ScZr [P3m1], neutral V_Zr defect (site 5 of 5), 40-atom simulation cell | LDA | DOS within ~0.4 eV of EF: 1.472 states/eV per atom
Si₅C₄Ge [Cm] | SCAN | DOS within ~0.4 eV of EF: 0.092 states/eV per atom
CoPtCu [P3m1] | PBE | DOS within ~0.4 eV of EF: 0.960 states/eV per atom | spin polarization around the Fermi energy: -62.54 % | largest atomic spin magnetic moment: 1.775 μ_B
β-Ti₃Au [Pm3̄n] | r2SCAN+rVV10 | DOS within ~0.4 eV of EF: 1.001 states/eV per atom
Ag₅CdSn₂ [Pmm2] | BLYP | DOS within ~0.4 eV of EF: 0.266 states/eV per atom
Co₃Ni₂Si₁₀ [C2/m] | PBEsol | DOS within ~0.4 eV of EF: 0.221 states/eV per atom
Hf₂Se₃Te [P3m1], S_Se defect (site 3 of 3), site fraction 1/12 | rSCAN | DOS within ~0.4 eV of EF: 0.138 states/eV per atom
C15 CaAl₂, Ga_Al defect, site fraction 1/16 | RPBE+D3 | DOS within ~0.4 eV of EF: 0.507 states/eV per atom